Calculated properties

crystal, symmetry, system, theory, remark, mean electron mass [m_e]
AgSbS₁₆F₆, C2/c, under 1.5 GPa pressure, DFT (LDA), -, 3.15
NaCaIrH6, P4/nmm, -, optB88-vdW, -, 0.55
Cs5AgO2Te, P4/mmm, -, DFT (r2SCAN), -, 0.58
Cs₄RhO₄, C2/m, -, N12, doubtful, 3.20
C₉H₈BrNS, P1̄, -, rVV10, doubtful, 3.69
C₁₄H₁₂O₈S₄, P1̄, uniaxial strain ε = +2.4% along [100], DFT (LDA), -, 3.36
BaSrRhH₅, Imm2, -, DFT (LDA), -, 0.69
CdCu₂I₄, I4̄2m, -, DFT (r2SCAN), -, 0.26
Sr₄Hf₃O₁₀, I4/mmm, -, DFT (r2SCAN), -, 0.51
hemusite (Cu₆SnMoS₈), -, under 8 GPa pressure, GLLB-SC, -, 2.45
CsScTe₂, P6₃/mmc, -, DFT (LDA), -, 0.49
Fr2TeCl6, Fm-3m, -, DFT (PBEsol), -, 0.65